Computed values

| Formula | Space group | Method | Remark | Result |
|---|---|---|---|---|
| Ga₃In₃As₄Sb₂ | #156 | PBEsol | - | lowest optical-branch frequency at the BZ center (negative for an imaginary mode) 25.48 cm⁻¹ |
| Ga₂Cu₂Se₃S | #5 | HSE06 | without LO-TO splitting | highest-frequency Γ mode without LO–TO splitting 335 cm⁻¹ |